{"formula": "Pd2MoZr3Si3", "sg": "Amm2, #38", "xc": "r2SCAN", "DOS near EF (about ±0.2 eV) [states/eV per atom]": 0.460}
{"formula": "Pt3TeS5", "sg": "Cm, #8", "case": "uniaxial [010] strain of -3%", "xc": "rVV10", "DOS near EF (about ±0.2 eV) [states/eV per atom]": 0.095, "energy difference ΔE with respect to the unstrained lattice [meV per atom]": 7.438, "σ_uniaxial (tensile > 0) [GPa]": -3.753}